DFT results

Ga4PAs2Sb (R3m) by GFN1-xTB (tight binding) -> elastic constant C44 23.21 GPa, Poisson's ratio (Hill average) 0.347, Vickers hardness (empirical estimate) 3.028 GPa, longitudinal speed of sound in a polycrystal 4.201 km/s, transverse speed of sound in a polycrystal 2.032 km/s, elastic Debye temperature 233.0 K
Sr2Si3GeO10 (P-1), on the lattice of Ca2Si3GeO10 by HSE06+BSE -> binding energy of the lowest direct exciton 0.963 eV, refractive index at 589 nm with excitons 1.863